DFT results

- AlGe$_2$O$_5$(OH) (space group P$\bar{1}$): DFT-r2SCAN calculated E$_g$^dir 4.38 eV
- ThCr2Si2-type HoIr$_2$Si$_2$: DFT-PBE (remark: 4f moments left out) magnetic moment 0.00 μB/atom
- GdCmO$_3$ (space group P3m1): DFT-r2SCAN cell volume per atom 14.6 Å³/atom
- BiBr3 (space group P21/c): r2SCAN+D4 E$_f$ -0.80 eV/atom; vs experiment: formation enthalpy -276.1 kJ/mol (298 K)
- Cs$_2$RbIrO$_6$ (space group Fm$\bar{3}$m): DFT-HSE06 E$_g$^HSE06 1.56 eV
- LiHfIrSn (space group F$\bar{4}$3m): DFT-r2SCAN energy relative to the most stable decomposition products -90 meV per atom
- PdSCl$_2$ (space group P$\bar{1}$): DFT-HSE06 calculated band gap 2.55 eV
- zavaritskite (BiOF) (space group P4/nmm): DFT-HSE06 calculated E$_g$^dir 4.52 eV, mass per unit volume 9.29 g/cc, energy relative to the most stable decomposition products 7 meV per atom; vs experiment: band gap 3.64 eV, density 9.21 g/cm³ (zavaritskite, calculated from X-ray cell)
- LaRuI (space group P$\bar{3}$m1): r2SCAN+rVV10 mass per unit volume 6.47 g/cc, energy relative to the most stable decomposition products 102 meV per atom, E$_{coh}$ 5.01 eV/atom, D(E$_F$) 0.56 per eV per atom
- Rb$_3$AlO$_3$ (space group C2/m): DFT-r2SCAN magnetic moment 0.00 μB/atom
- Cs$_3$TlPoS (space group P$\bar{1}$): DFT-HSE06 calculated E$_g$^dir 2.47 eV
- magnesium molybdate (space group F$\bar{4}$3m): DFT-PBE mass per unit volume 1.92 g/cc, E$_{coh}$ 5.71 eV/atom
- CsNaZnCl$_4$ (space group I$\bar{4}$): r2SCANh magnetic moment 0.00 μB/atom
- calcium nitride fluoride (space group I4$_1$/amd): DFT-r2SCAN cell volume per atom 15.3 Å³/atom
- RbNa$_2$Au$_3$Sb$_2$ (space group R$\bar{3}$m): DFT-r2SCAN mass per unit volume 7.32 g/cc, energy relative to the most stable decomposition products -17 meV per atom, E$_{coh}$ 2.77 eV/atom
- CoSnF7 (space group Cmcm): DFT-r2SCAN calculated band gap 1.49 eV